1. bare Cu(111), surface Cu atom (bonded to 9 Cu, and to C of the adsorbate; 0.1 Å above the adsorbate-free surface's top heavy atom; one of 3 alike) beside reacted ZnEt2 (split into C2H5Zn (on Cu) and C2H5 (on Cu)), coverage 0.67 per nm²: r²SCAN+rVV10 (remark: other products may be lower) shortest Cu–Cu bond length 2.46 Å, max. Cu-Cu bond distance 2.57 Å, r(Cu_surf–C_ads) 2.27 Å